Computed values

van der Waals stack of 5 WSe$_2$ monolayers in AbA-BcB-AbA-CaC-AcA registry, sites labeled bottom to top, uppercase for anions and lowercase for cations
functional: LDA
remark: not checked against measurements
unit-cell parameter frozen at the single-layer value: 3.252 Å
Δφ (electrostatic potential in vacuum, above minus below): 64.6 mV
2D sheet polarization normal to the plane (positive toward the top): 0.572 pC/m

a parallel bilayer of MoS2 sliding from AbA BcB to AbA CaC stacking, under a vertical pressure of 1 GPa, sites lettered from the bottom, anions in capitals
functional: r²SCAN+rVV10
remark: not checked against measurements
unit-cell parameter frozen at the single-layer value: 3.171 Å
change in the electrostatic potential offset (upper vacuum plateau minus lower): 139.7 mV
2D ferroelectric polarization (half the magnitude of the out-of-plane dipole change per area on switching): 0.619 pC/m
E$_{barrier}$ for interlayer sliding: 20.11 meV per unit cell
energy barrier per unit area for interlayer sliding: 2.309 meV/Å²
maximum shear stress along the interlayer sliding path: 635 MPa

5-layer stack of BN in Ab Ca Bc Cb Ba stacking, sites labeled bottom to top, uppercase for anions and lowercase for cations
functional: r²SCAN+rVV10
unit-cell parameter frozen at the single-layer value: 2.498 Å

a 3-layer stack of WS2 in AbA BcB CaC stacking, sites lettered from the bottom, anions in capitals
functional: rev-vdW-DF2
remark: not checked against measurements
unit-cell parameter frozen at the single-layer value: 3.170 Å
layer-layer binding energy per vdW interface: 22.44 meV/Å²
Δφ (electrostatic potential in vacuum, above minus below): -122.2 mV
2D sheet polarization normal to the plane (positive toward the top): -1.082 pC/m